Simulation summary

* diamond cubic Si [Fd-3m], Re on a lattice site (Re_Si), charge 0, spin 1/2, about D2d symmetry, nucleus: Si with 4 Si at 2.35 to 2.36 Å, 4.51 Å from the atom with the most spin, mean of 8 alike: r2SCAN on HSE06 geometries (remark: a mean over unlike nuclei or directions) net spin on the atom (in its Voronoi cell) 0.001 electrons
* monoclinic HfO2, La dopant on a Hf site (La_Hf), charge +2, spin 3/2, about C1 symmetry, nucleus: Hf with 7 O at 2.00 to 2.31 Å, 6.61 Å from the atom with the most spin: DD-PBE0 on HSE06 geometries (remark: a lower, rearranged state exists) net spin on the atom (in its Voronoi cell) -0.013 electrons
* 4H-SiC, N–N defect pair (N_i–N_i), 4H polytype, charge -1, spin 1/2, about C1 symmetry, nucleus: Si with 4 C at 1.90 to 1.99 Å and 1 N at 1.97 Å, 1.97 Å from the atom with the most spin: hybrid DFT (HSE06) (remark: this charge is never the stable one) net spin on the atom (in its Voronoi cell) 0.010 electrons, net s spin on the atom (in its PAW sphere) -0.002 electrons, net d spin on the atom (in its PAW sphere) 0.010 electrons
* β-Si3N4 [P63/m], C on N's site next to Ge on Si's site, charge 0, spin 1/2, on the N site with 3 Si at a mean 1.73 Å, about Cs symmetry, nucleus: Si with 3 N at 1.73 Å and 1 C at 1.80 Å, 1.8 Å from the atom with the most spin, mean of 2 alike: r2SCAN on HSE06 geometries net spin on the atom (in its Voronoi cell) 0.014 electrons